r2SCAN+rVV10 run on LaMnC in P4/nmm finished: average Bader volume of La = 29.1 Å3, average Bader volume of Mn = 9.4 Å3, average Bader volume of C = 13.8 Å3
r²SCAN run on Hf2ZrTaCo8 in R3m finished: average Bader volume of Hf = 13.5 Å3, average Bader volume of Zr = 13.0 Å3, average Bader volume of Ta = 15.6 Å3, average Bader volume of Co = 13.3 Å3